DFT results

PBEsol on r2SCAN geometries predicts that the recoil ejection of Br from the surface of HBr/Si(100) at a coverage of 0.8 HBr per nm² (starting from the clean p(2×2) buckled-dimer surface) (PKA: outermost Br with 1 Br–Si bond to the surface, direction: outward normal, cell: 1.18 nm², temperature: 0 K) (remark: the same calculation in r2SCAN missed its lab check on differences between elements' cohesive energies) has an E_removal (neutral Br to infinite separation, unrelaxed) of 3.81 eV.